Task: estimate the LDA result for the Sc-Ag-Ni-Zn compound Sc4AgNi2Zn (R-3m) (remark: doubtful: it includes the strain energy of another functional's geometry).
Answer: energy of formation -0.4 eV per atom

Task: estimate the LDA result for C16H4F6P2Te2 (P-1) (remark: doubtful: it includes the strain energy of another functional's geometry).
Answer: energy of formation -0.2 eV per atom

Task: estimate the GGA-PBEsol result for Ga3Al3P4As2 (P3m1).
Answer: energy of formation -0.4 eV per atom

Q: What does SevenNet-l3i5 (machine-learned potential) give for PdNiSi (P4/nmm)?
A: The energy of formation is -0.7 eV per atom.

Q: What does r²SCAN+rVV10 give for SnPt4SSe9 (P3m1)?
A: The energy of formation is -0.5 eV per atom.

Task: estimate the LDA result for copper cadmium mercury bromide (Cu4CdHgBr8) (Amm2).
Answer: energy of formation -0.7 eV per atom

Q: What does r²SCAN+SOC give for MoNbS4 (Pmmn) (remark: doubtful: it includes the strain energy of another functional's geometry)?
A: The energy of formation is -1.1 eV per atom.

Task: estimate the SevenNet-0 (machine-learned potential) result for the Ru-Co-Ni-Al compound RuCoNi2Al6 (P3m1).
Answer: energy of formation -0.6 eV per atom